compound, case, theory, remark, result
"W (110), bare", "reaction Si(OH)(OtBu)3 → Si(OtBu)3* + OH* (Si(OH)(OtBu)3 = tris(tert-butoxy)(hydroxy)silane) at a full inhibitor layer of aniline (bound by aniline → C6H6N* + ½ H2; 2.7 per nm²), supercell area 1.48 nm², p_gas = 10 Pa", transition-state theory on optB88-vdW//r²SCAN+rVV10, "not checked against measurements; from a constrained structure, not a true saddle; with estimated vibrations", "log10 k_fwd (k_fwd in s⁻¹, adsorbed reactant) at 250 °C -3.7"
"amorphous WO3 with 4.1 OH per nm² (a model of tungsten's native oxide), carrying the product of O-H* + Ru(tmm)(CO)3 → O-Ru(CO)3(tmm·H)*", "H2 adsorbed, supercell area of 1.46 nm²", optB88-vdW//r²SCAN+rVV10, not checked against measurements; one patch of a glass that a learned potential made, "adsorption energy of the intact molecule, negative when bound -0.10 eV"
pristine TiN(100), "reaction Ru(cymene)(chd) → Ru(cymene)* + chd* (Ru(cymene)(chd) = (1,3-cyclohexadiene)(p-cymene)ruthenium) at a full inhibitor layer of butanethiol (bound by BuSH → C4H9S* + ½ H2; 5.6 per nm²), less one molecule per cell,, supercell area 1.78 nm², p_gas = 10 Pa", transition-state theory on r²SCAN+rVV10, "not checked against measurements; from a constrained structure, not a true saddle; the final products' energy is unknown; the reference layer relaxed to a lower form; with estimated vibrations", "common logarithm of the net per-site reaction rate in s⁻¹ at 150 °C, competition from other reactions ignored -98.1; common logarithm of the net per-site reaction rate in s⁻¹ at 250 °C, competition from other reactions ignored -79.8; common logarithm of the net per-site reaction rate in s⁻¹ at 350 °C, competition from other reactions ignored -67.4"
"Ru (0001), bare", "H2O adsorbed on a full inhibitor layer of benzenethiol (bound by PhSH → C6H5S* + ½ H2; 1.9 per nm²), supercell area of 1.57 nm²", optB88-vdW//r²SCAN+rVV10, r2SCAN+rVV10 missed its lab check on layers' densities and losses, "adsorption energy of the intact molecule, negative when bound -0.36 eV"
a-MoO₃ surface (4.1 OH nm⁻²) representing the native oxide of molybdenum, "reaction O-[C4H12NSi]* + Ru(EtCp)2 → O-Ru(EtCp)* + [C4H12NSi]EtCp (Ru(EtCp)2 = bis(ethylcyclopentadienyl)ruthenium) at a full inhibitor layer of bis(dimethylamino)dimethylsilane (bound by SiMe2(NMe2)2 + H* → SiC4H12N* + C2H7N; 2.0 per nm²), supercell area 1.46 nm², p_gas = 10 Pa", transition-state theory on rev-vdW-DF2//r²SCAN+rVV10, "not checked against measurements; a structure isn't fully relaxed; from a constrained structure, not a true saddle; one patch of a glass that a learned potential made; with estimated vibrations", "log10 k_fwd (k_fwd in s⁻¹, adsorbed reactant) at 250 °C -16.3"
"Mo (110), bare", "reaction Hf(MeCp)2Me2 → Hf(MeCp)Me2* + MeCp* (Hf(MeCp)2Me2 = dimethylbis(methylcyclopentadienyl)hafnium), supercell area 1.12 nm², p_gas = 10 Pa", transition-state theory on optB88-vdW//r²SCAN+rVV10, r2SCAN+rVV10 missed its lab check on sticking probabilities; a higher saddle may lie on the way; crowded by its periodic images; the adsorbed molecule has a nearly broken bond; the saddle covers only part of the step; the saddle may be that of another motion; with estimated vibrations, "common logarithm of the net per-site reaction rate in s⁻¹ at 150 °C, competition from other reactions ignored 4.1; common logarithm of the net per-site reaction rate in s⁻¹ at 250 °C, competition from other reactions ignored 4.1; common logarithm of the net per-site reaction rate in s⁻¹ at 350 °C, competition from other reactions ignored 4.0; common logarithm of the net per-site reaction rate in s⁻¹ at 450 °C, competition from other reactions ignored 4.0"
"Cu (111), bare", "reaction [C4H9S]* + Cu(hfac)2 → hfac* + [C4H9S]Cu(hfac)* (Cu(hfac)2 = bis(hexafluoroacetylacetonato)copper) at a full inhibitor layer of butanethiol (bound by BuSH → C4H9S* + ½ H2; 6.1 per nm²), supercell area of 1.48 nm²", rev-vdW-DF2//r²SCAN+rVV10, "not checked against measurements; a product has no bond to the surface, and might desorb; a surface atom is drawn up, over an unknown barrier", "ΔEr for forming the adsorbed products from the non-interacting reactants 0.19 eV; ΔE, separated reactants → separated products 2.87 eV"
Ge(100) (2×1) reconstructed surface with every dimer atom capped by one H, "reaction Ge-H* + MoOCl4 → Ge-(MoOCl4·H)*, supercell area of 1.28 nm²", rev-vdW-DF2//r²SCAN+rVV10, not checked against measurements, ΔEr for forming the adsorbed products from the non-interacting reactants -0.12 eV
"disordered RuO2 layer on Ru(0001), with 3.8 OH per nm² (a model of ruthenium's native oxide)", "tricarbonyl(trimethylenemethane)ruthenium adsorbed on a full inhibitor layer of butylphosphonic acid (bound by BuPO3H2 + OH* → PC4H10O3* + H2O; 3.8 per nm²), 1.57 nm² cell", r²SCAN+rVV10, one patch of a glass that a learned potential made, minimum H(molecule)–O(inhibitor) distance 2.29 Å; Ru height of the precursor above the pristine layer's top heavy atom 1.1 Å; Bader charge of the adsorbate -0.01 e
"Co(0001), with a full layer of H in fcc hollows", "reaction MoO2Cl2 → MoOCl2* + O*, 0.84 nm² cell", rev-vdW-DF2//r²SCAN+rVV10, "r2SCAN+rVV10 missed its lab check on barriers; from a constrained structure, not a true saddle", transition-state energy relative to the adsorbed state 2.60 eV; transition-state energy relative to the separated reactants 2.23 eV
OH-terminated amorphous SiO₂ (4.1 OH nm⁻²), "reaction O-H* + Ru(tmm)(CO)3 → O-Ru(CO)3(tmm·H)* (Ru(tmm)(CO)3 = tricarbonyl(trimethylenemethane)ruthenium) at a full inhibitor layer of phenylphosphonic acid (bound by PhPO3H2 + OH* → PC6H6O3* + H2O; 3.4 per nm²), less one molecule per cell,, supercell area of 1.45 nm²", r²SCAN+rVV10, not checked against measurements; one patch of a glass that a learned potential made; the slab has a lower form, "transition-state energy relative to the separated reactants 0.80 eV; transition-state energy relative to the adsorbed state 1.61 eV; ΔE‡ shift of the TS level by the inhibitor (inhibited − uninhibited, best site on each) 0.64 eV; ΔEr for forming the adsorbed products from the non-interacting reactants -0.03 eV"
"amorphous HfO2 with 6.7 OH per nm², carrying the product of O-H* + Ru(C6H6)(chd) → O-Ru(C6H6)(chd·H)*", "reaction Ru(C6H6)(chd·H)* + H2 → RuH(C6H6)* + chd·H2, 1.19 nm² cell, gas at 10 Pa", transition-state theory on optB88-vdW//r²SCAN+rVV10, not checked against measurements; a lower path may exist; one patch of a glass that a learned potential made; other bonds change too, "common logarithm of the net per-site reaction rate in s⁻¹ at 150 °C, competition from other reactions ignored -5.2; common logarithm of the net per-site reaction rate in s⁻¹ at 250 °C, competition from other reactions ignored -3.6; common logarithm of the net per-site reaction rate in s⁻¹ at 350 °C, competition from other reactions ignored -2.5; common logarithm of the net per-site reaction rate in s⁻¹ at 450 °C, competition from other reactions ignored -1.7"